Crystal	Case	Theory	⟨S^2⟩ at 0.5 Å separation	⟨S^2⟩ at 0.7 Å separation	⟨S^2⟩ at 0.8 Å separation	⟨S^2⟩ at 0.9 Å separation	⟨S^2⟩ at 1 Å separation	⟨S^2⟩ at 1.1 Å separation
an isolated pair of neutral Al and Se atoms	lowest electronic state found, spin-unrestricted	scalar-relativistic r²SCAN	0.75	0.76	0.76	0.76	0.76	0.76